First-principles data

HSE06 on r2SCAN geometries predicts that an ordered alloy with manganese at a site fraction x = 1/8 on the aluminum sublattice of AlN (space group P6_3mc) (hexagonal wurtzite, P3m1-symmetric Al7MnN8 cell with no net charge, shear deformation in the (10-10)[-12-10] system, otherwise stress-free) (remark: on a coarse k-mesh that may miss the band edges) has a bandgap between the highest occupied and lowest unoccupied states at the maximum of the r2SCAN stress–strain curve (zero if the guest species contributes free carriers) of 1.30 eV.